Computed values

[r2SCAN+rVV10] a-SiO2 (4.1 OH/nm²), Hf atom (in C11H24HfN3; bonded to 3 N and 5 C, and to O of the surface) of reacted HfCp(NMe2)3 (turned into C11H24HfN3 (with H from the slab, on O)), surface coverage 0.69 nm⁻² (remark: one small patch, and a learned potential made the glass; the surface is metastable, as it has a lower form; other products may be lower): shortest Hf–N bond length = 2.05 Å, longest Hf–N bond = 2.51 Å, shortest Hf–C bond length = 2.50 Å, longest Hf–C bond = 2.52 Å, Hf–O(surf) bond length = 2.05 Å, vertical position with respect to the top non-H surface atom prior to adsorption = 1.0 Å
[ωB97M-V//r2SCAN+rVV10] a-Ta2O5 (4.7 OH/nm²), reaction O-H* + Hf(OtBu)4 → O-Hf(OtBu)3* + tBuOH (Hf(OtBu)4 = tetrakis(tert-butoxo)hafnium), 1.27 nm² periodic slab model (remark: r2SCAN+rVV10 missed its lab check on barriers; a higher saddle may lie on the way; a lower path may exist; crowded by its periodic images; one patch of a glass that a learned potential made; the slab has a lower form): activation barrier from the adsorbed state = 0.30 eV, apparent barrier (transition state vs. separated reactants) = -2.28 eV
[HSE06+D3(BJ)//r2SCAN+rVV10] a 2-atom Rh cluster on monolayer MoS2, lowest form found, unreacted with the surface (remark: the same calculation in r2SCAN+rVV10 missed its lab check): energy per atom to break the cluster up completely into isolated adatoms on the surface = 0.26 eV, detachment energy of one atom to an isolated adatom = 0.52 eV, per-atom atomisation energy of the adsorbed cluster into gas-phase atoms, leaving the clean slab = 2.98 eV
[ωB97X-D3(BJ)] gaseous Zr(SiH3)Cl3⁺, doublet, cation of: trichloro(silyl)zirconium: net atomic charge of zirconium in the Hirshfeld scheme = 0.78 e, Hirshfeld charge on SiH3 = 0.40 e, net charge on each Cl atom from Hirshfeld population analysis = -0.06 e, Hirshfeld atomic spin population of zirconium = 0.42, Hirshfeld spin population (N_α − N_β) of the SiH₃ moiety = 0.52, Hirshfeld spin population on each Cl atom = 0.02